Computed values

β-Si₃N₄(10-10) with NH₂ and NH coverages of 4.5 and 4.5 nm⁻², band of the antisymmetric C-H stretch of CH3 bonded to Si (6 modes per cell) at the reacting site after the step N-H* + SiMe3(NMe2) → N-SiMe3* + HNMe2, 1.3 nm² per periodic cell
functional: HSE06-D3(BJ)
remark: not checked against measurements; the product may have lower forms
infrared band strength per cell for out-of-plane polarisation: 20 km/mol

cyclo[C(CH₃)CH₂CH₂CHCH]* → MeCpH* + H* on Rh(100), MeCpH: 1-methylcyclopentadiene
functional: harmonic transition-state theory on r2SCAN+rVV10//rev-vdW-DF2
remark: the same calculation in rev-vdW-DF2 missed its lab check on barriers
log₁₀ of the forward rate constant kf (s⁻¹) at 200 °C: 12.2
log₁₀ of the forward rate constant kf (s⁻¹) at 300 °C: 12.2
log₁₀ of the forward rate constant kf (s⁻¹) at 400 °C: 12.3
log10(k_rev/s⁻¹) at 300 °C, per site at unit coverages: 6.3

a free-standing (100) film of 3 cation layers cut from polar orthorhombic (Pca21) ZrO2, polar axis c, bare
functional: one-shot HSE06 on r2SCAN+rVV10 orbitals and geometries
remark: not checked against measurements; it may have no barrier to the lower form; only metastable
surface energy per unit area (mean of both faces): 1.8 J/m2
relative energy ΔE referenced to monoclinic P21/c bulk: 1010.0 meV per cation

amorphous mixed oxide of indium, gallium and zinc in the atomic proportions 5:1:3, O atom (bonded to 1 In, 1 Ga and 2 Zn; 3.94 Å from the defect) at interstitial H (charge +1; as a hydroxyl; nearest metals In at 2.6 Å, In at 2.6 Å, In at 2.7 Å, In at 2.7 Å and In at 2.8 Å)
functional: DFT (r2SCAN)
remark: not checked against measurements; a learned potential made the glass; without the cell's charged background, about 0.2 eV higher per unit of positive charge; with the core hole its sign may differ
O 1s binding energy shift in the initial-state approximation, relative to the O mean in the pristine film: 0.17 eV
initial-state oxygen 1s core-electron binding energy minus that of the same atom without the defect: -0.01 eV